First-principles data

Calculations on the reaction C3H9Si* + H2 → C3H10Si + H* at a full inhibitor layer of (diethylamino)trimethylsilane (bound by SiMe3(NEt2) + H* → SiC3H9* + C4H11N; 2.8 per nm²) on amorphous SiO₂ with 4.1 OH/nm² (A = 1.45 nm², P = 10 Pa) with transition-state theory on ωB97M-V//r²SCAN+rVV10 (remark: r2SCAN+rVV10 missed its lab check on layers' densities and losses; one patch of a glass that a learned potential made; the slab has a lower form) yield an Arrhenius activation energy Ea with the adsorbed state as initial state, T = 250 °C of 2.59 eV, a lg(k/s⁻¹) for the reaction starting from the adsorbed state, 250 °C of -16.0, a log10 kr (reverse reaction, kr in s⁻¹) at 250 °C of -4.2, a decadic logarithm of the rate constant for release of the gaseous product from the surface in s⁻¹ at 250 °C of 12.8 and a log10 of the reaction probability at 250 °C of -27.6.

Calculations on an ordered monolayer of the phosphonic acid C6H7O3P (R-PO(OH)2 → RPO3* + H2, R = phenyl) on clean TiN(100) (3.74 molecules/nm², 1 per cell) with rev-vdW-DF2 (remark: this kind of calculation missed its lab check; such changes were mostly too negative) yield a coating-induced work function change of 0.37 eV.

With transition-state theory on r²SCAN+rVV10, we obtain for the reaction MoCl5 → MoCl4* + Cl* at a full inhibitor layer of trimethoxy(propyl)silane (bound by Si(nPr)(OMe)3 → SiC6H15O3* + ½ H2; 1.9 per nm²) on bare Ru(0001) (1.57 nm² cell, gas at 10 Pa) (remark: not checked against measurements; an unconfirmed saddle; the inhibitors move aside, over an unknown barrier; the product can fall back, so it assumes a further step that takes 1 s; with estimated vibrations) a log₁₀ of the net reaction rate per surface site (s⁻¹) at 250 °C, side reactions ignored of 0.9, a log₁₀ of the net reaction rate per surface site (s⁻¹) at 400 °C, side reactions ignored of 0.8 and a log₁₀ of the net reaction rate per surface site (s⁻¹) at 550 °C, side reactions ignored of 0.8.

With PBE0-D3(BJ)//ωB97X-D3(BJ), we obtain for the gas-phase dissociation SiHFCl → SiHF + Cl (remark: not checked against measurements) a bond cleavage energy at 0 K of 3.57 eV.

With HSE06 on r²SCAN geometries, we obtain for a Zn atom (bonded to 4 O at 1.92 to 1.98 Å) in amorphous In-Ga-Zn oxide (In:Ga:Zn = 2:2:1) (defect-free, quenched sample 1) (remark: such values missed their lab check; a learned potential made the glass) a nuclear quadrupole coupling constant C_Q of ⁶⁷Zn of 13.9 MHz.

Calculations on *CFCO → *CCO + *F over Cu(111) with RPBE//rev-vdW-DF2 (remark: not checked against measurements) yield a reaction energy with each species adsorbed separately of -1.52 eV.

With RPBE//r²SCAN+rVV10, we obtain for the reaction SiH2Cl* → SiH2* + Cl* (decomposition of an adsorbed fragment; the group's Cl moves to a surface Si atom that is three or more bonds from its site, and its Si atom bonds to a surface Si atom that is two bonds from its site) at the two atoms of one dimer (Si-SiH2Cl and Si-Cl) on otherwise bare Si(001)-(2×1) with one P atom immediately beneath the site (slab model with a 2.36 nm² lateral cell) (remark: r2SCAN+rVV10 missed its lab check on barriers; a state with two lone dangling bonds may have a lower, spin-polarized form; its electronic state is in doubt) a reverse activation energy of 1.19 eV.

Calculations on an aluminum–vacancy defect pair (AlZn–VO) in InGaZnO₄ (P2/m, No. 10) (ordered cation arrangement, O site bonded to 3 In and 1 Zn at 2.12 Å on average, net magnetization 0 μB (q = +3), 1 μB (q = +2)) with HSE06 (remark: one charge is never the lowest (negative U); the pair isn't bound at some charges; such energies were too low in their lab check) yield a vertical photoionisation energy for electron release from charge state +2 of 1.48 eV and a vertical emission energy for radiative hole capture at charge state +2 of 1.54 eV.